Calculated properties

r2SCAN run on amorphous InGaZnO4, O atom (neighbours Ga at 1.97 Å (which has 5 O), Zn at 2.11 Å (5 O), In at 2.16 Å (5 O), In at 2.33 Å (4 O); 3.54 Å from the defect) at an O vacancy (charge 0; the missing O was bonded to 2 In, 1 Ga and 1 Zn; nearest metals In at 1.9 Å, Zn at 2.0 Å, Ga at 2.0 Å, In at 2.1 Å and Zn at 3.3 Å) (remark: such values missed their lab check; a learned potential made the glass) finished: NQCC C_Q for ¹⁷O = 2.87 MHz, asymmetry η_Q of the quadrupole coupling tensor = 0.65